Simulation summary

CaGe2IrMn (I-4m2, tetragonal) | DFT-PBEsol | N(E) within ~0.2 eV of EF: 0.339 states/eV per atom | spin polarization P close to the Fermi level: -4.69 % | maximum spin magnetic moment on a single atom: 2.644 Bohr magnetons
SrRu2SiP (I4mm), (100) surface, 4.1 Å film | optB86b-vdW | N(E) within ~0.2 eV of EF: 0.717 states/eV per atom
CHf3N2Nb (Imm2, orthorhombic), (010) surface, d_slab = 6.8 Å | DFT (r2SCAN) | N(E) within ~0.2 eV of EF: 0.373 states/eV per atom
CNZr4 (I4_1md, tetragonal), (110) surface, d_slab = 10.8 Å | hybrid DFT (HSE06) | N(E) within ~0.2 eV of EF: 0.440 states/eV per atom